First-principles data

Bi_Ti in cubic perovskite strontium titanium oxide was studied in DD-RSH-CAM (remark: this charge state isn't settled), where its minimum Bi–O interatomic distance in charge state +1 equals 2.02 Å, its off-centre displacement of the Bi atom at charge +1 equals 0.00 Å, its minimum Bi–O interatomic distance in charge state -1 equals 2.18 Å and its off-centre displacement of the Bi atom at charge -1 equals 0.03 Å. Within DD-RSH-CAM, Bi on W's site in WO3 in P21/c is found to have a minimum Bi–O interatomic distance in charge state +3 of 1.94 Å, an off-centre displacement of the Bi atom at charge +3 of 0.48 Å, a minimum Bi–O interatomic distance in charge state 0 of 1.97 Å, an off-centre displacement of the Bi atom at charge 0 of 0.25 Å, a minimum Bi–O interatomic distance in charge state -1 of 1.96 Å and an off-centre displacement of the Bi atom at charge -1 of 0.08 Å. Bi_La in hexagonal lanthanum(III) oxide in P-3m1 was studied in DD-RSH-CAM (remark: this charge state isn't settled), where its minimum Bi–O interatomic distance in charge state -2 equals 2.36 Å and its off-centre displacement of the Bi atom at charge -2 equals 0.26 Å.